Q: What does vdW-DF2 give for NiCu$_4$ [#139]?
A: The density of states within about 0.2 eV of the Fermi energy is 0.471 states/eV per atom.